DFT results

wurtzite AlN, Ge_Al-Ca_Al complex, charge 0, atom: Ca with 4 N at 2.18 to 2.24 Å, part of the defect | r2SCAN ΔSCF (remark: such values missed their lab check, which had only other elements) | ΔE_B(Ca 2p) relative to Ca_Al (q = -1): 0.58 eV | initial-state component of the Ca 2p XPS chemical shift, referenced to calcium substituting for aluminum in the -1 charge state: 0.57 eV | core-hole screening contribution to the Ca 2p binding-energy shift with respect to substitutional Ca_Al with charge -1: 0.01 eV
polar orthorhombic (Pca21) HfO2 with Y on 12.5% of the cation sites and W on 6.25% of the cation sites, stress-free, one quasi-random Hf26Y4W2O64 cell, uniform polarization reversal with the polar and spacer layers swapping roles | DFT-LDA (remark: not checked against measurements) | relative energy of the reversed state (initial state = 0, dopants not redistributed): 4.7 meV per formula unit | spontaneous polarization P_s (half the switched charge along c): 53.6 μC/cm²